Computed values

According to DFT-r2SCAN, hexagonal YGeB (space group P6̄m2) has a mean atomic volume of 16 Å3/atom.